compound  symmetry  case  theory  remark  result
Hf₇C₃  R3̄m  neutral missing C atom (V_C) (site 2 of 2), 30 atoms/cell  PBEsol  -  density of states within about 0.4 eV of the Fermi level 0.657 states/eV per atom
LaYP2  P4/mmm  neutral P vacancy (next to 2 La and 4 Y), 32-atom cell  r2SCAN+SOC  -  density of states within about 0.4 eV of the Fermi level 0.241 states/eV per atom
RhFeS₄  P2₁/c  neutral S-on-Rh antisite defect (S_Rh), 24 atoms/cell  r2SCAN+SOC  -  density of states within about 0.4 eV of the Fermi level 0.617 states/eV per atom
RuIrCu2Al8  P422  Zn substituting for Cu (next to 8 Al and 2 Ru), 1 in 8  r2SCAN+rVV10  -  density of states within about 0.4 eV of the Fermi level 0.404 states/eV per atom
ZnAg₅Mg  P4/mmm  -  LDA  -  density of states within about 0.4 eV of the Fermi level 0.312 states/eV per atom
GaTi₂  Cmcm  Mo replacing Ti (Mo_Ti) (next to 4 Ga and 8 Ti), substituted fraction x = 1/24  HSEsol  -  density of states within about 0.4 eV of the Fermi level 0.579 states/eV per atom
La2FeIn8  P4/mmm  -  HSE06  not the ground state  density of states within about 0.4 eV of the Fermi level 0.394 states/eV per atom; spin polarisation near the Fermi level -10.00 %; largest spin moment on one atom 3.093 μB
cubic FeBaO₃  -  In replacing Fe (In_Fe), substituted fraction x = 1/8  HSE03  -  density of states within about 0.4 eV of the Fermi level 0.088 states/eV per atom; spin polarisation near the Fermi level 85.91 %; net spin moment of the cell 27 μB; largest spin moment on one atom 3.707 μB
Nb₃CoS₆  P6₃22  Cu replacing Co (Cu_Co), substituted fraction x = 1/4  GFN1-xTB (tight binding)  -  density of states within about 0.4 eV of the Fermi level 0.979 states/eV per atom
Bi₂CuZr₆  P6̄2m  -  r2SCAN  -  density of states within about 0.4 eV of the Fermi level 0.746 states/eV per atom
ZnLa₂O₂  I4/mmm  -  SG4  -  density of states within about 0.4 eV of the Fermi level 0.570 states/eV per atom
AlY₃C₃  Pmma  O replacing C (O_C) (next to 1 Al), substituted fraction x = 1/12  PBEsol  -  density of states within about 0.4 eV of the Fermi level 0.310 states/eV per atom
paramontroseite VO2  Pnma  Ru substituting for V, 25% Ru  r2SCAN  -  density of states within about 0.4 eV of the Fermi level 0.429 states/eV per atom; largest spin moment on one atom 1.003 μB
GaTi₂C MAX phase  P6₃/mmc  O replacing C (O_C), substituted fraction x = 1/8  PBEsol  -  density of states within about 0.4 eV of the Fermi level 0.378 states/eV per atom
Pt₅SSe₅Te₄  P3m1  Bi replacing Se (Bi_Se) (site 2 of 5), substituted fraction x = 1/15  r2SCAN+D3(BJ)  -  density of states within about 0.4 eV of the Fermi level 0.286 states/eV per atom
Ge₅Te₆  C2/m  In replacing Ge (In_Ge) (site 2 of 3), substituted fraction x = 1/15  r2SCAN  -  density of states within about 0.4 eV of the Fermi level 0.410 states/eV per atom
Ir3Si  I4/mcm  Pb substituting for Si, 1 in 8  TM  -  density of states within about 0.4 eV of the Fermi level 0.601 states/eV per atom
Sc6P2As3Sb  P-1  -  r2SCAN  -  density of states within about 0.4 eV of the Fermi level 0.133 states/eV per atom
VMo4GeSi2  C2/c  Al substituting for Ge, 1 in 4  r2SCAN+SOC  -  density of states within about 0.4 eV of the Fermi level 0.571 states/eV per atom
Ru₅Si₃  Pbam  Ge replacing Si (Ge_Si) (8-fold site), substituted fraction x = 1/12  r2SCAN  -  density of states within about 0.4 eV of the Fermi level 0.735 states/eV per atom
Sr6Zn5Al  Cmmm  -  HSE06  -  density of states within about 0.4 eV of the Fermi level 0.581 states/eV per atom
CuFe₂ZrHf  Cc  -  r2SCAN  -  density of states within about 0.4 eV of the Fermi level 0.980 states/eV per atom; energy of mixing from Zr2Fe2Cu and Hf2Fe2Cu in the C2/c structure 1.100 meV/atom
Zr₆NO  P3̄1c  F replacing O (F_O), substituted fraction x = 1/4  r2SCAN  -  density of states within about 0.4 eV of the Fermi level 0.622 states/eV per atom
Ca₄Sr₄Ba₅  P1̄  -  vdW-DF2  -  density of states within about 0.4 eV of the Fermi level 1.227 states/eV per atom
PtTe  R3̄m  Sn replacing Te (Sn_Te), substituted fraction x = 1/14  r2SCAN+rVV10  -  density of states within about 0.4 eV of the Fermi level 0.429 states/eV per atom
AlIn₂Sc₅  I4/mmm  -  r2SCAN  -  density of states within about 0.4 eV of the Fermi level 1.082 states/eV per atom
PtRh₄  I4/m  neutral missing Rh atom (V_Rh), 30 atoms/cell  r2SCAN  -  density of states within about 0.4 eV of the Fermi level 1.391 states/eV per atom
Sn₈Ni₄PtPd₃  I4mm  -  r2SCAN  -  density of states within about 0.4 eV of the Fermi level 0.366 states/eV per atom
SnCr₄Se₈  R3̄m  neutral missing Cr atom (V_Cr) (site 1 of 2), 26 atoms/cell  LDA  -  density of states within about 0.4 eV of the Fermi level 0.493 states/eV per atom; spin polarisation near the Fermi level 48.69 %; net spin moment of the cell 15.57 μB; largest spin moment on one atom 3.036 μB
parkerite-type Bi₂Ni₃Se₂  -  Pd replacing Ni (Pd_Ni) (site 1 of 3), substituted fraction x = 1/12  PBEsol  -  density of states within about 0.4 eV of the Fermi level 0.388 states/eV per atom
In3Al3N4As2  Cm  neutral N vacancy (next to 3 Al), 36-atom cell  HSE06  -  density of states within about 0.4 eV of the Fermi level 0.127 states/eV per atom
TaZr₂SiC₄  P3m1  Ga replacing Si (Ga_Si), substituted fraction x = 1/4  PBEsol  -  density of states within about 0.4 eV of the Fermi level 0.291 states/eV per atom